We ran DFT (PBEsol) on HfPdNiAl (space group P-6m2) and found that its power reflection coefficient at 589 nm is 41.15 %, its optical constant n at 589 nm is 3.272, its k at 589 nm is 1.997, its optical constant n at 193 nm is 1.551 and its k at 193 nm is 1.965. We ran HSE06 hybrid DFT on Li2SnF6 (space group P321) and found that its calculated lowest direct band-gap energy E_dir is 8.017 eV. When MgCrSi4O10 (space group P4/ncc) is calculated with r2SCAN meta-GGA, the atomic volume is 12.0 Å3/atom. When K2InBiBr6 (space group R3) is calculated with MACE-MPA-0 (machine-learned potential), the atomic volume is 41.1 Å3/atom.